Task: estimate the PBEsol+D3(BJ) result for orthorhombic Na₅InO₄ (Pmmn) (remark: doubtful: it includes the strain energy of another functional's geometry).
Answer: formation energy -1.54 eV/atom

Task: estimate the DFT (PBEsol) result for orthorhombic Mg₄Hf₄SbAs₃ (Amm2).
Answer: formation energy -0.53 eV/atom

Q: What does SG4 give for trigonal La₂Ag₂SiSn (P3m1) (remark: doubtful: it includes the strain energy of another functional's geometry)?
A: The formation energy is -0.63 eV/atom.

Q: What does DFT (PBEsol) give for monoclinic La₄Ir₈Si₃Ge₅ (C2)?
A: The formation energy is -0.91 eV/atom.

Q: What does DFT (PBEsol) give for orthorhombic Al₇BSb₈ (Imm2)?
A: The formation energy is 0.09 eV/atom.

Task: estimate the rVV10 result for a nanosheet of orthorhombic InSb₃S₆ (Cmc2₁) (1 layer).
Answer: formation energy -0.27 eV/atom

Task: estimate the DFT (r2SCAN) result for tetragonal Ta₂Nb₂Mn (I4/mmm).
Answer: formation energy -0.01 eV/atom

Q: What does DFT (PBEsol) give for Sc3Hf5P8 (R-3m)?
A: The formation energy is -1.44 eV/atom.

Task: estimate the DFT (LDA) result for rhombohedral IrRhNi₂Al₄ (R-3m) (remark: doubtful: it includes the strain energy of another functional's geometry).
Answer: formation energy -0.83 eV/atom

Q: What does DFT (r2SCAN) give for rhombohedral Pb₂STe (R3m)?
A: The formation energy is -0.51 eV/atom.

Task: estimate the AM05 result for scheelite-type yttrium arsenate (remark: doubtful: it includes the strain energy of another functional's geometry).
Answer: formation energy -2.35 eV/atom

Q: What does DFT (r2SCAN) give for PdAuCu2In4Sn8 (C2/m)?
A: The formation energy is 0.02 eV/atom.

Task: estimate the DFT (LDA) result for monoclinic lithium metazirconate (C2/c) (remark: doubtful: it includes the strain energy of another functional's geometry).
Answer: formation energy -3.05 eV/atom
Experimentally, it has a formation enthalpy of -1762.3 kJ/mol (298 K).

Q: What does optB88-vdW give for monoclinic Ca₂La₂Pd₂CuAg (Cm)?
A: The formation energy is -0.56 eV/atom.

Task: estimate the MACE-MPA-0 (machine-learned potential) result for Mg2ZnHgSSe3 (Pm).
Answer: formation energy -0.88 eV/atom

Q: What does OFR2 give for LaYNiCu (F-43m) (remark: doubtful: it includes the strain energy of another functional's geometry)?
A: The formation energy is -0.20 eV/atom.